{"formula": "K3As", "sg": "P63/mmc", "xc": "the Wannier-Mott model (on r2SCAN's masses and permittivity)", "Wannier–Mott exciton Rydberg energy Ry* [eV]": 0.046, "Wannier exciton Bohr radius aX [Å]": 25.1}
{"formula": "monoclinic Sn₃Se₂Br₂", "sg": "P2₁/m", "xc": "the Wannier-Mott model (on r2SCAN's masses and permittivity)", "Wannier–Mott exciton Rydberg energy Ry* [eV]": 0.066, "Wannier exciton Bohr radius aX [Å]": 13.1}
{"formula": "orthorhombic SnOF₂", "sg": "Imma", "xc": "the Wannier-Mott model (on r2SCAN's masses and permittivity)", "Wannier–Mott exciton Rydberg energy Ry* [eV]": 0.826, "Wannier exciton Bohr radius aX [Å]": 3.1}
{"formula": "tetragonal HgMoO₄", "sg": "I4₁/a", "xc": "the Wannier-Mott model (on r2SCAN's masses and permittivity)", "Wannier–Mott exciton Rydberg energy Ry* [eV]": 0.215, "Wannier exciton Bohr radius aX [Å]": 6.2}